First-principles data

Task: estimate the ωB97X-D3(BJ) result for the gas-phase silylation Cu(dmap)2 + Si2H6 → Cu(SiH3)(dmap) + SiH3OCH(CH2N(CH3)2)(CH3) (dmap: 1-dimethylamino-2-propoxide).
Answer: length of the new copper–silicon bond in the first reaction product 2.31 Å, Mayer bond order of the new Cu-Si bond in the first product 0.94, charge on Cu in the first product from Hirshfeld population analysis 0.47 e, r(Si–O) for the bond formed in the second product 1.66 Å, second-product Mayer bond order for the newly created Si–O bond 1.21 and Hirshfeld (stockholder) charge on the second product's Si atom 0.32 e